{"compound": "Rb3VSe4", "space_group": "Pnma", "method": "r²SCAN+rVV10", "density [g/cm³]": 3.91, "energy above competing phases [meV/atom]": -67, "cohesive energy [eV/atom]": 3.55}
{"compound": "Ba₃Tm₂S₆", "space_group": "Cmcm, no. 63", "method": "hybrid DFT (HSE06)", "density [g/cm³]": 5.11, "energy above competing phases [meV/atom]": 103}
{"compound": "cubic perovskite AgNiF3", "space_group": "Pm-3m", "method": "DFT (r2SCAN)", "density [g/cm³]": 6.08, "energy above competing phases [meV/atom]": 17, "cohesive energy [eV/atom]": 3.84}
{"compound": "TiMn₄Ga₂Sn", "space_group": "I4/mmm, no. 139", "method": "r²SCAN+rVV10", "density [g/cm³]": 7.13, "cohesive energy [eV/atom]": 3.73, "states at Fermi level [per eV per atom]": 0.22}
{"compound": "Cs₂TiW₃O₁₂", "space_group": "R3̄m, no. 166", "method": "DFT (r2SCAN)", "density [g/cm³]": 6.48, "cohesive energy [eV/atom]": 6.12}
{"compound": "K₂ZrIrO₆", "space_group": "Fm3̄m, no. 225", "method": "DFT (r2SCAN)", "density [g/cm³]": 5.89, "energy above competing phases [meV/atom]": -39, "cohesive energy [eV/atom]": 5.22}
{"compound": "CsLaS₂", "space_group": "R3̄m, no. 166", "method": "DFT (PBE)", "density [g/cm³]": 4.21, "energy above competing phases [meV/atom]": -134, "cohesive energy [eV/atom]": 4.67}
{"compound": "CsNaSe", "space_group": "P2₁3, no. 198", "method": "DFT (PBE)", "density [g/cm³]": 3.30, "energy above competing phases [meV/atom]": 54, "cohesive energy [eV/atom]": 2.53}